Calculated properties

Compound; Symmetry; Case; Functional; Remark; Result
TlGaSeTe; P3m1; -1.2% biaxial strain in the (0001) plane; PBE+D3(BJ); -; "energy relative to the unstrained cell 1.538 meV/atom; mean in-plane stress, positive in tension -0.637 GPa"
AuBr; P42/ncm; -1.6% biaxial strain in the (001) plane; SevenNet-0+D3(BJ) (machine-learned potential); -; "energy relative to the unstrained cell 1.771 meV/atom; mean in-plane stress, positive in tension -0.696 GPa"
Ga₂AlSb₃; Imm2; +1.2% biaxial strain in the (001) plane; PBE; -; "energy relative to the unstrained cell 1.976 meV/atom; mean in-plane stress, positive in tension 0.886 GPa"
ScCu2GaO4; P-3m1; +1.6% uniaxial strain along [0001], other dimensions held; PBEsol; -; "energy relative to the unstrained cell 3.790 meV/atom; uniaxial stress, positive in tension 6.726 GPa"
InBP₂; P4̄m2; +2% biaxial strain in the (001) plane; SevenNet-0 (machine-learned potential); -; "energy relative to the unstrained cell 1.904 meV/atom; mean in-plane stress, positive in tension 1.067 GPa"
TiO₂(B); -; +3.6% uniaxial strain along [010]; Buckingham (force field); -; "energy relative to the unstrained cell 13.17 meV/atom; uniaxial stress, positive in tension 9.493 GPa"
MnP-type NiSi; -; -0.8% biaxial strain in the (010) plane; PBEsol; doubtful; energy relative to the unstrained cell 0.831 meV/atom
Cd₂GeSiO₆; R3; +1.6% uniaxial strain along [0001]; PBEsol; -; "energy relative to the unstrained cell 1.743 meV/atom; uniaxial stress, positive in tension 3.244 GPa"
MgZnSi₂N₄; P2₁; +1.6% uniaxial strain along [100]; PBEsol; -; "energy relative to the unstrained cell 2.252 meV/atom; uniaxial stress, positive in tension 4.434 GPa"
Cs₂SrV₄O₁₂; P4/mmm; +3% uniaxial strain along [001]; r²SCAN; -; "energy relative to the unstrained cell 3.131 meV/atom; uniaxial stress, positive in tension 1.881 GPa"
FeMoPBi; P3m1; +2.25% shear strain between [0001] and [1-100]; LDA; doubtful; "energy relative to the unstrained cell 2.445 meV/atom; shear stress 2.184 GPa"
La₃FeAl₂O₉; P4/mmm; -3% uniaxial strain along [001]; CHGNet 0.3.0 (machine-learned potential); -; "energy relative to the unstrained cell 6.755 meV/atom; uniaxial stress, positive in tension -6.490 GPa"
Ta₂TiVC₄; P2/m; +2% biaxial strain in the (010) plane, other dimensions held; PET-OMAD-S (machine-learned potential); -; "energy relative to the unstrained cell 16.06 meV/atom; mean in-plane stress, positive in tension 12.11 GPa"
La2InAl2Sb; Imm2; -2% biaxial strain in the (001) plane; PET-OMat-S (machine-learned potential); -; "energy relative to the unstrained cell 5.623 meV/atom; mean in-plane stress, positive in tension -1.750 GPa"
NaLiNb₂O₆; R3; +1.5% biaxial strain in the (11-20) plane, other dimensions held; MACE-MPA-0 (machine-learned potential); -; "energy relative to the unstrained cell 3.453 meV/atom; mean in-plane stress, positive in tension 2.918 GPa"
Ba₂HfZrO₆; Fm3̄m; -3% biaxial strain in the (001) plane, other dimensions held; PBEsol; -; "energy relative to the unstrained cell 38.85 meV/atom; mean in-plane stress, positive in tension -15.21 GPa"